Calculated properties

Task: estimate the TASK result for interstitial H near the interface of SiO2 on relaxed Si0.5Ge0.5(001) (8.6 Å from interface 1 inside Si0.5Ge0.5, charge-dependent bonding: 2 Si at +1, 1 Si at -1) (remark: one site in one model; shallow levels aren't counted).
Answer: stable charge with the Fermi level at the VBM of Si0.5Ge0.5 1 e and stable charge with the Fermi level at the CBM of Si0.5Ge0.5 -1 e